First-principles data

r2SCAN+rVV10 run on Cmcm ZrSi2(001) on Pnma SnS(100) (remark: this method failed a lab check: work of separation) finished: work of separation per unit area = 0.778 J m⁻²
r2SCAN+rVV10 run on tetragonal CuInS2(110) with a cubic CdF2(110) overlayer finished: work of separation per unit area = 1.18 J m⁻², closest atomic contact across the interface = 2.11 Å, dipole potential step across the interface = -0.921 eV
r2SCAN+rVV10 run on trigonal BaMg2As2(0001) with a hexagonal BeO(10-10) overlayer finished: work of separation per unit area = 0.850 J m⁻², closest atomic contact across the interface = 2.06 Å, dipole potential step across the interface = -0.0169 eV
r2SCAN+rVV10 run on B1 MgO(100) with a hexagonal close-packed Lu(0001) overlayer (remark: this method failed a lab check: work of separation) finished: work of separation per unit area = 1.05 J m⁻²
r2SCAN+rVV10 run on cubic Sc2O3(100) with a cubic Y2Ti2O7(100) overlayer finished: work of separation per unit area = 1.37 J m⁻², closest atomic contact across the interface = 1.91 Å, dipole potential step across the interface = -0.0567 eV
r2SCAN+rVV10 run on cubic HfO2(110) with a monoclinic ScNbO4(110) overlayer finished: work of separation per unit area = 3.07 J m⁻², closest atomic contact across the interface = 2.01 Å, dipole potential step across the interface = 0.887 eV
r2SCAN+rVV10 run on Pmmn Cu3Al(001) on Fm-3m LiCl(100) (remark: this method failed a lab check: work of separation) finished: work of separation per unit area = 0.374 J m⁻²
r2SCAN+rVV10 run on cubic BN(110) with a hexagonal WSe2(0001) overlayer finished: work of separation per unit area = 0.341 J m⁻², closest atomic contact across the interface = 3.27 Å, dipole potential step across the interface = 0.0914 eV
r2SCAN+rVV10 run on pyroxene-type BiGaO3(100) with a cubic C(100) overlayer finished: work of separation per unit area = 2.31 J m⁻², closest atomic contact across the interface = 1.41 Å, dipole potential step across the interface = 2.23 eV
r2SCAN+rVV10 run on tetragonal TlInSe2(100) with a tetragonal TlSe(100) overlayer, coincidence cell 2 finished: work of separation per unit area = 0.679 J m⁻², closest atomic contact across the interface = 3.42 Å, dipole potential step across the interface = -0.0148 eV
r2SCAN+rVV10 run on cubic RbI(100) with a cubic BaO(100) overlayer finished: work of separation per unit area = 0.238 J m⁻², closest atomic contact across the interface = 3.04 Å, dipole potential step across the interface = -0.0305 eV
r2SCAN+rVV10 run on orthorhombic Au2O3(100) with an orthorhombic CaTi2O4(001) overlayer (remark: this method failed a lab check: work of separation) finished: work of separation per unit area = 4.31 J m⁻²
r2SCAN+rVV10 run on cubic BaSe(100) with a tetragonal ZnSnP2(110) overlayer finished: work of separation per unit area = 0.489 J m⁻², closest atomic contact across the interface = 2.75 Å, dipole potential step across the interface = 1.63 eV
r2SCAN+rVV10 run on cubic BeS(110) with a hexagonal Ti3Se4(10-10) overlayer (remark: this method failed a lab check: work of separation) finished: work of separation per unit area = 1.15 J m⁻²
r2SCAN+rVV10 run on W(110) coating on MoN(10−10) (δ-MoN structure) finished: interface separation energy = 4.14 J m⁻², W_adh (upper limit 2 × metal surface energy) = 4.14 J m⁻², Young–Dupré contact angle = 86.6 deg, interface distance d_int = 1.58 Å
r2SCAN+rVV10 run on chalcopyrite CuAlTe2(110) with a cubic CaSe(100) overlayer, coincidence cell 2 finished: work of separation per unit area = 0.458 J m⁻², closest atomic contact across the interface = 2.54 Å, dipole potential step across the interface = -1.68 eV